| Formula | System | Method | Remark | Lower limit of the log10 uptake rate ratio (bare SiGe to SiO2) at 400 °C | Lower limit of the log10 uptake rate ratio (bare SiGe to SiO2) at 500 °C | Lower limit of the log10 uptake rate ratio (bare SiGe to SiO2) at 600 °C | Upper limit of log10 uptake-rate selectivity for bare SiGe over SiO2 at 400 °C | Upper limit of log10 uptake-rate selectivity for bare SiGe over SiO2 at 500 °C | Upper limit of log10 uptake-rate selectivity for bare SiGe over SiO2 at 600 °C |
|---|---|---|---|---|---|---|---|---|---|
| bare Si0.5Ge0.5(100), with buckled dimers (p(2×2)) versus amorphous SiO2 with 4.1 OH per nm² | initial uptake of AsH3 with no inhibitor, precursor supplied at 10 Pa | transition-state theory on rev-vdW-DF2//r2SCAN+rVV10 (no better than guessing on published processes) | this method missed its lab check on sticking probabilities; first steps on ideal surfaces, not a film's selectivity; one patch of a glass that a learned potential made; the limits are for a further step that takes 1 s or no time; the slab has a lower form; this approach missed its lab check on selectivity; uptake on bare SiGe may be too low | 11.0 | 7.9 | 5.5 | 18.7 | 16.4 | 14.5 |